{"compound": "O interstitial close to the Si(110)/SiO2 interface", "system": "4.8 Å into the amorphous SiO2 from interface 1, bonded to 2 Si at charge 0, bonded to 2 Si at charge -2", "method": "TASK", "remark": "one site in one model; shallow levels aren't counted; the defect moves or rebonds away from this site; its depth differs with its charge", "thermodynamically stable charge state across the entire band gap of Si [e]": -2}
{"compound": "a 2-atom Zn cluster on bare GaAs(110)", "system": "unreacted with the surface", "method": "PBEsol", "remark": "the same calculation in r2SCAN+rVV10 missed its lab check", "flat-lying to heaped or upright conversion energy [eV]": 0.39}